Calculations on the (F_O + Y_Zr) complex in monoclinic zirconium dioxide (charge -1, spin 1/2, on the O site with 3 Zr at a mean 2.09 Å, about C1 symmetry, nucleus: Zr with 7 O at 2.05 to 2.30 Å, 3.31 Å from the atom with the most spin) with PBEsol on HSE06 geometries (remark: hardly checked against measurements for such a metal; the orbital term is left out, and may be large; the isotropic part lacks core polarization) yield an axial hyperfine parameter b of ⁹¹Zr (defined by A∥ = a + 2b) of -2.19 MHz.

Calculations on the (Y_Zr + Hᵢ) complex in ordered Hf₀.₅Zr₀.₅O₂ in #7 (polar orthorhombic phase, Hf and Zr in alternate (001) planes, charge -1, spin 1/2, about C1 symmetry, nucleus: Zr with 7 O at 2.04 to 2.31 Å, 3.55 Å from the atom with the most spin) with r2SCAN on HSE06 geometries (remark: hardly checked against measurements for such a metal; this charge is never the stable one; the orbital term is left out, and may be large; the isotropic part lacks core polarization; in a test radical the isotropic part was over 25% off the all-electron value) yield an axial hyperfine parameter b of ⁹¹Zr (defined by A∥ = a + 2b) of -0.67 MHz.

Calculations on the (C_Si + Zr_Si) complex in low quartz (silicon dioxide) (charge +1, spin 1/2, about C1 symmetry, nucleus: Zr with 4 O at 1.90 to 2.07 Å, part of the defect, 2.98 Å from the atom with the most spin) with DD-PBE0 on HSE06 geometries (remark: the isotropic part lacks core polarization) yield an axial hyperfine parameter b of ⁹¹Zr (defined by A∥ = a + 2b) of -0.08 MHz.

With DD-PBE0 on HSE06 geometries, we obtain for the (Y_Zr + V_O) complex in zircon (ZrSiO₄) (charge 0, spin 1/2, about Cs symmetry, nucleus: Zr with 7 O at 2.08 to 2.25 Å, 3.14 Å from the atom with the most spin) (remark: this charge is never the stable one; the isotropic part lacks core polarization) an axial hyperfine parameter b of ⁹¹Zr (defined by A∥ = a + 2b) of -2.70 MHz.